Crystal  Space group  Case  Method  Result
C₁₄H₁₉CrNO₂S₂  P-1, triclinic  -  HSE  calculated least direct gap 3.53 eV; calculated band gap with spin-orbit coupling 3.50 eV
Ga₆CuMg₂  C2/m, monoclinic  -  r²SCAN  states at the Fermi level 0.33 per eV per atom
ZrNi₂Si  P6₃/mmc, hexagonal  -  r2SCAN + SOC  orbital moments (spins along c, Ni) 0.008 μB; orbital moments (spins along a, Ni) 0.005 μB
ZrHf₂N  Pnna, orthorhombic  -  r²SCAN  plasma frequency 1.50 eV; rms Fermi velocity 2.03 ×10⁵ m/s; resistivity times mean free path 48.9 ×10⁻¹⁶ Ω m²; lowest plasma frequency 1.15 eV; highest plasma frequency 1.99 eV; resistivity times mean free path along best axis 30.8 ×10⁻¹⁶ Ω m²
LiYMo2O8  P-1  -  r²SCAN  calculated least direct gap 3.66 eV
LaPd2Al2  I4/mmm  -  r²SCAN  states at the Fermi level per eV per atom of its element (La 5d) 0.96; states at the Fermi level per eV per atom of its element (La 4f) 0.13; states at the Fermi level per eV per atom of its element (Pd 4d) 0.24; states at the Fermi level per eV per atom of its element (Al 3p) 0.72
SrTaSbO6  P-31c  121Sb Mössbauer spectrum  r²SCAN  isomer shift against InSb (Sb) 8.09 mm/s; quadrupole coupling (Sb) -0.51 mm/s; field gradient Vzz (Sb) 1.17 ×10²¹ V/m²; field gradient's asymmetry (Sb) 0.00
C₃₀H₃₀O₆S₂  C2, monoclinic  -  HSE  calculated band gap 4.45 eV
Na2HfTe3O12  R-3m  -  r²SCAN  calculated least direct gap 2.82 eV; calculated band gap with spin-orbit coupling 2.44 eV
AlPt₂ScLa  I-4m2, tetragonal  -  r²SCAN  field gradient Vzz (La) 11.3 ×10²¹ V/m²; field gradient's asymmetry (La) 0.00; quadrupole coupling size (La) 56.4 MHz; highest NQR line (La) 12.1 MHz; field gradient Vzz (Sc) 2.68 ×10²¹ V/m²; field gradient's asymmetry (Sc) 0.00
MgYTe₂  Amm2, orthorhombic  -  r2SCAN+rVV10  volume 28.6 Å³ per atom
Co₂NiMgO₆  P-1, triclinic  -  r2SCAN+U  elastic constant (C24) 24.6 GPa; elastic constant (C25) -1.0 GPa; elastic constant (C26) -0.2 GPa; elastic constant (C34) 44.7 GPa; elastic constant (C35) -5.9 GPa; elastic constant (C36) -2.6 GPa
Pt₄Mn  C2/m, monoclinic  -  r²SCAN  electrons per atom (filled shells, Mn 3d) 5.5; band centre from the Fermi level (filled shells, Mn 3d) -2.89 eV; electrons per atom (filled shells, Pt 5d) 9.0; band centre from the Fermi level (filled shells, Pt 5d) -3.42 eV
GaCrMo  I4mm, tetragonal  -  r²SCAN  wavelength (dip in reflectance) 470 nm; reflectance (dip in reflectance) 51 %
ZnAu₄MgSc₂  R-3m, rhombohedral  -  r²SCAN  reflectance (450 nm) 39 %; reflectance (550 nm) 51 %; reflectance (633 nm) 70 %; reflectance (650 nm) 74 %
Cu₁₃P₂  P-1, triclinic  -  r²SCAN  mean Bader charge (Cu) 0.09 e; mean Bader charge (P) -0.59 e
Ce₄O₃Cl₄  Pmm2, orthorhombic  -  r2SCAN+U  magnetic moment 0.18 μB per atom
PuSc₃Li₄S₈  R-3m, rhombohedral  -  r²SCAN  mean Bader charge (Li) 0.91 e; mean Bader charge (Sc) 1.88 e; mean Bader charge (Pu) 1.79 e; mean Bader charge (S) -1.38 e
CsHPo  Amm2, orthorhombic  -  r2SCAN+rVV10  states at Fermi level with spin-orbit coupling 0.50 per eV per atom
TiSc₂Na₃Te₆  C2/m, monoclinic  -  r2SCAN+rVV10  formation energy -1.26 eV per atom
SnBi₂Te₄  R-3m, rhombohedral  -  r2SCAN+rVV10  field gradient Vzz (Bi) 1.08 ×10²¹ V/m²; field gradient's asymmetry (Bi) 0.00; quadrupole coupling size (Bi) 11.0 MHz; highest NQR line (Bi) 1.84 MHz; field gradient Vzz (Sn) 0.58 ×10²¹ V/m²; field gradient's asymmetry (Sn) 0.00
AlAuCe  Pnma, orthorhombic  -  r²SCAN  site moments (Ce) 1.00 μB
PtRh₂Mg₃Y₃  P-62m, hexagonal  -  r²SCAN  bulk modulus 87 GPa
mullite-type Ga₂Fe₂Bi₂O₉  -  -  r2SCAN+U  shear modulus 53.1 GPa; Young's modulus 134 GPa; Poisson ratio 0.26; density 6.70 g/cm³; hydrostatic bulk modulus 93.9 GPa; universal anisotropy index 0.48
CsK2Sc(PO4)2  P-3m1  -  r2SCAN + SOC  r2SCAN gap with the coupling 4.75 eV
NbCo4Ag  F-43m  -  r²SCAN  states at the Fermi level 1.00 per eV per atom
W₆NaCCl₁₈  P1, triclinic  -  r2SCAN+U+rVV10  hole mass (at 9° from [1−11]) 11 m_e; hole mass (at 26° from the normal to the ac plane) 21 m_e
Pb₂SrBaI₈  P2/m, monoclinic  -  r2SCAN+rVV10  volume 46.5 Å³ per atom
GaInK₂F₆  R-3, rhombohedral  -  r2SCAN + SOC  valence spin splitting 0.00 meV; valence spin splitting coefficient α 0.00 eV Å; conduction spin splitting 0.00 meV; conduction spin splitting coefficient α 0.00 eV Å
Pd₄MnLa₂As₃  P-4m2, tetragonal  -  r²SCAN  magnetic moment 0.00 μB per atom
AlZnLa₄  C2/m, monoclinic  -  r²SCAN  electrons per atom (filled shells, Al 3p) 1.9; band centre from the Fermi level (filled shells, Al 3p) -1.50 eV
Ca₅Sb₂As  Pnma, orthorhombic  -  r2SCAN+rVV10  quadrupole coupling size (As) 43.0 MHz; highest NQR line (As) 21.5 MHz